Computed values

Q: What does HSE06+D3(BJ) give for monoclinic CF2OS (P2_1/c)?
A: The mean electron effective mass is 3.00 m_e.

Task: estimate the GGA-PBEsol result for rhombohedral CaAl2As2 (R-3m).
Answer: volume 23.0 Å³/atom

Q: What does HSE06 give for NdPd2Sn2 (I4/mmm) (-3% uniaxial strain along [100]) (remark: doubtful)?
A: The density of states within about 0.2 eV of the Fermi level is 0.451 states/eV per atom and the spin polarisation near the Fermi level is -5.41 %.

Q: What does PET-OMat-S (machine-learned potential) give for tetragonal CuMo8 (I4/mmm)?
A: The elastic constant C44 is 50.40 GPa, the Poisson's ratio (Hill average) is 0.378, the longitudinal speed of sound in a polycrystal is 5.496 km/s, the transverse speed of sound in a polycrystal is 2.431 km/s and the elastic Debye temperature is 328.0 K.

Task: estimate the GGA-PBEsol result for MgIn2CdCl6 (R3) (remark: without LO-TO splitting).
Answer: highest zone-center phonon frequency 286 cm-1

Task: estimate the GGA-PBEsol result for cubic Mg3Cu3P4 (P-43m).
Answer: density of states within about 0.2 eV of the Fermi level 0.468 states/eV per atom

Task: estimate the r²SCAN result for PdPt3Ga8 (Pm-3m).
Answer: reflectance at 589 nm 73.17 %, extinction coefficient at 589 nm 2.970 and extinction coefficient at 193 nm 1.542

Task: estimate the r²SCAN result for rhombohedral TiInBr6 (R-3).
Answer: formation energy -1.26 eV/atom

Q: What does r²SCAN give for tetragonal Sc2PdRh (P4/mmm)?
A: The density of states within about 0.4 eV of the Fermi level is 0.444 states/eV per atom.

Task: estimate the PET-OMat-S (machine-learned potential) result for tetragonal In2ScPd3 (P4/mmm).
Answer: shear modulus (Hill average) 29.70 GPa, Young's modulus (Hill average) 81.35 GPa, elastic constant C11 120.1 GPa, elastic constant C12 100.6 GPa, elastic constant C13 88.31 GPa and elastic constant C33 141.7 GPa

Q: What does TPSS give for hexagonal scandium phosphide (P6_3/mmc) (starting prototype: wurtzite) (remark: doubtful: it includes the strain energy of another functional's geometry)?
A: The energy relative to the NiAs type structure is 147.1 meV/atom.

Q: What does r²SCAN give for monoclinic La3YSc2O6 (C2/m) (uniaxially strained by -1% along [001])?
A: The longest distance from Y to its first shell of neighbours is 2.134 Å and the mean transverse strain is 0.367 %.

Q: What does PET-OMat-S (machine-learned potential) give for RuCuP (F-43m)?
A: The shear modulus (Hill average) is 61.66 GPa, the Young's modulus (Hill average) is 167.1 GPa, the elastic constant C11 is 283.6 GPa, the elastic constant C12 is 145.4 GPa, the elastic constant C44 is 57.14 GPa and the Poisson's ratio (Hill average) is 0.355.

Task: estimate the r²SCAN+rVV10 result for orthorhombic Sc2TaMn2 (Cmmm).
Answer: calculated band gap 0.00 eV

Task: estimate the PET-MAD-S 1.6 (machine-learned potential) result for MgRh4Al3 (I4/mmm).
Answer: volume 13.5 Å³/atom

Q: What does r²SCAN give for tetragonal Ta4Pt5Pd (P4/mmm)?
A: The density of states within about 0.2 eV of the Fermi level is 0.586 states/eV per atom.